Computed values

LAK on r²SCAN geometries run on amorphous InGaZnO4, O atom (bonded to 1 In, 1 Ga and 1 Zn; 2.54 Å from the defect) at an O vacancy holding one H (charge +1; as H on metal; the missing O was bonded to 1 In and 2 Zn; nearest metals Zn at 2.0 Å, In at 2.1 Å, Zn at 2.3 Å, Ga at 2.8 Å and Ga at 3.0 Å) (remark: such values missed their lab check; a learned potential made the glass) finished: ¹⁷O quadrupolar coupling constant C_Q = 5.35 MHz